We ran PET-MAD-S 1.6 (machine-learned potential) on AlNb6Sb (#200) (+1.5% uniaxial strain along [111]) and found that its cell volume per atom is 18 Å3/atom. We ran LAK on AlC4Ta3 (#65) and found that its cell volume per atom is 11 Å3/atom.